DFT results

Q: What does PBEsol give for NiRhBe2 [Fm-3m, #225]?
A: The phonon-limited resistivity at 300 K is 3.8 μΩ cm.

Q: What does PBEsol give for B2 MgAg?
A: The phonon-limited resistivity at 300 K is 3.7 μΩ cm.
When it is measured, the resistivity is 4.873 μΩ cm.